Computed values

ScCu<sub>2</sub>GaO<sub>4</sub> (P-3m1), (0001) biaxial strain, ε = -3% by HSE06 → calculated band gap E<sub>g</sub> 2.54 eV
2H-SnS2 (P-3m1) by GW (G₀W₀@PBE) → calculated band gap E<sub>g</sub> 2.05 eV [measured: band gap = 2.3 eV (hexagonal)]
chalcopyrite AgInTe<sub>2</sub> by HSE06 → calculated band gap E<sub>g</sub> 0.85 eV [measured: band gap = 0.96 eV (chalcopyrite)]
CdIn<sub>2</sub>SiO<sub>6</sub> (P-6m2) by HSE06 → calculated band gap E<sub>g</sub> 0.00 eV